Calculated properties

According to PBE0, SrCd3O4 (space group R-3c) has a formation energy of -1.45 eV/atom.